When a C atom (in C4H13N2Si; bonded to 3 H and N; one of 4 alike) of the adsorbed product of the step SiH(NMe2)3 → SiH(NMe2)2* + NMe2* on bare TiN(100) (coverage 0.86 per nm²) is calculated with r2SCAN+rVV10 (remark: the program warned about the relaxation's electronic state; the product may have lower forms), the smallest bonded C–H distance is 1.09 Å, the longest C–H bond length is 1.10 Å, the length of the C–N bond is 1.45 Å and the vertical offset Δz from the highest non-H atom of the pre-adsorption surface is 5.2 Å.

When a C atom (bonded to 2 H, N and C) of intact adsorbed BuNH2 on hydroxylated monoclinic ZrO2(-111) surface (4.5 bridging OH/nm²) (adsorbate coverage of 0.75 per nm²) is calculated with r2SCAN+rVV10 (remark: a bond of the surface opens), the smallest bonded C–H distance is 1.09 Å, the longest C–H bond length is 1.10 Å, the length of the C–N bond is 1.48 Å, the d(C–C) is 1.52 Å and the vertical offset Δz from the highest non-H atom of the pre-adsorption surface is 1.9 Å.

When a C atom (in C2H6N; bonded to 3 H and N; one of 2 alike) of reacted Sn(NMe2)4 (split into C6H18N3Sn (on Ge and Si) and C2H6N (on Si)) on Si0.5Ge0.5(100)-p(2×2) (clean, asymmetric-dimer model) (adsorbate coverage of 0.82 per nm²) is calculated with r2SCAN+rVV10 (remark: one random arrangement of the alloy; other products may be lower), the smallest bonded C–H distance is 1.09 Å, the longest C–H bond length is 1.10 Å, the length of the C–N bond is 1.46 Å and the vertical offset Δz from the highest non-H atom of the pre-adsorption surface is 1.6 Å.

When a C atom (bonded to 3 H and N; one of 6 alike) of intact adsorbed In(NMe2)3 on hydroxylated α-Al2O3(0001), with 15.3 bridging OH per nm² (coverage 0.73 per nm²) is calculated with r2SCAN+rVV10, the smallest bonded C–H distance is 1.09 Å, the longest C–H bond length is 1.10 Å, the length of the C–N bond is 1.45 Å and the vertical offset Δz from the highest non-H atom of the pre-adsorption surface is 3.0 Å.

When a C atom (bonded to 3 H and N; C-N 1.43 Å) of intact adsorbed Ta(NMe2)5 on bare monoclinic HfO2(-111) (coverage 0.76 per nm²) is calculated with r2SCAN+rVV10 (remark: partly dissociated, with a bond stretched by over 18%), the smallest bonded C–H distance is 1.09 Å, the longest C–H bond length is 1.10 Å and the vertical offset Δz from the highest non-H atom of the pre-adsorption surface is 1.6 Å.